Compound & Space group & Theory & g(E$_F$) [per eV per atom] \\
\hline
BaCu3Ga & Imma & r²SCAN & 0.38 \\
ZrFe$_2$B$_2$ & I4/mmm & r²SCAN & 0.29 \\
SrAu8Bi3 & P3m1 & r²SCAN & 0.21 \\
Ni3CuAl2 & Cmmm & r²SCAN & 0.41 \\
ScMn$_6$GaSn$_5$ & P$\bar{6}$m2 & r²SCAN & 0.61 \\
NbVFe & Amm2 & r²SCAN & 0.66 \\
Zr4MnCu & P4/mcc & r²SCAN & 1.18 \\
Sr$_2$Pd$_3$Sb & R$\bar{3}$m & r²SCAN & 0.37 \\
Ba$_3$MgGa & Cmcm & r2SCAN+rVV10 & 0.62 \\
SrPt$_2$O$_4$ & P$\bar{1}$ & r²SCAN & 0.20 \\
V$_2$WCr & P4/mmm & r²SCAN & 0.91 \\
ScCoSn$_3$ & Cmmm & r²SCAN & 0.49 \\